Simulation summary

Q: What does r2SCAN+rVV10 give for a Cl atom (in AlCl2; bonded to Al; accepting an H bond from O; one of 2 alike) of the adsorbed product of the step O-H* + AlCl3 → O-AlCl2* + HCl on α-cristobalite SiO2(101) slab with single (Q3) silanols at a coverage of 4.9 nm⁻² (coverage 0.61 per nm²) (remark: the product may have lower forms)?
A: The Cl–Al bond length is 2.12 Å, the H-bond distance as acceptor, measured to the H on the donor O is 2.51 Å and the height along the surface normal, measured from the adsorbate-free slab's topmost heavy atom is 2.0 Å.

Q: What does r2SCAN+rVV10 give for a Cl atom (bonded to Al of the surface) of reacted HfCl4 (split into Cl3Hf (on Al and O) and Cl (on Al)) on clean amorphous Al2O3 surface (coverage 0.90 per nm²) (remark: one small patch, and a learned potential made the glass; other products may be lower)?
A: The chlorine–aluminum bond distance to the surface is 2.23 Å and the height along the surface normal, measured from the adsorbate-free slab's topmost heavy atom is 0.4 Å.

Q: What does r2SCAN+rVV10 give for a Cl atom (bonded to Al, and to Zn of the surface) of intact adsorbed AlCl3 on clean amorphous InGaZnO4 surface (coverage 0.86 per nm²) (remark: one small patch, and a learned potential made the glass)?
A: The Cl–Al bond length is 2.43 Å, the chlorine–zinc bond distance to the surface is 2.24 Å and the height along the surface normal, measured from the adsorbate-free slab's topmost heavy atom is 0.6 Å.

Q: What does r2SCAN+rVV10 give for a Cl atom (in AlCl2; bonded to Al; accepting an H bond from N; one of 2 alike) of the adsorbed product of the step N-H* + AlCl3 → N-AlCl2* + HCl on β-Si3N4(0001) slab terminated by 6.0 NH2 and 6.0 NH per square nanometer of surface (coverage 0.67 per nm²) (remark: the product may have lower forms)?
A: The Cl–Al bond length is 2.20 Å, the H-bond distance as acceptor, measured to the H on the donor N is 2.39 Å and the height along the surface normal, measured from the adsorbate-free slab's topmost heavy atom is 2.0 Å.

Q: What does r2SCAN+rVV10 give for a Cl atom (in AlCl2; bonded to Al; one of 2 alike) of reacted AlMeCl2 (split into AlCl2 (on Si) and CH3 (on Si)) on adsorbate-free Si(100) with buckled Si-Si dimers in a p(2×2) arrangement (coverage 0.85 per nm²) (remark: other products may be lower)?
A: The Cl–Al bond length is 2.09 Å and the height along the surface normal, measured from the adsorbate-free slab's topmost heavy atom is 2.7 Å.

Task: estimate the r2SCAN+rVV10 result for a Cl atom (bonded to Al) of intact adsorbed AlCl3 on Mo(110) with half a monolayer of O adsorbed at three-fold hollows in a (2×1) pattern (coverage 0.89 per nm²) (remark: at best metastable, as a reacted form is lower).
Answer: Cl–Al bond length 2.07 Å and height along the surface normal, measured from the adsorbate-free slab's topmost heavy atom 3.4 Å

Q: What does r2SCAN+rVV10 give for a Cl atom (bonded to Al, and to Ru of the surface; one of 2 alike) of intact adsorbed AlMeCl2 on pristine RuAl (110) facet (coverage 1.00 per nm²) (remark: at best metastable, as a reacted form is lower)?
A: The Cl–Al bond length is 2.22 Å, the chlorine–ruthenium bond distance to the surface is 2.55 Å and the height along the surface normal, measured from the adsorbate-free slab's topmost heavy atom is 2.6 Å.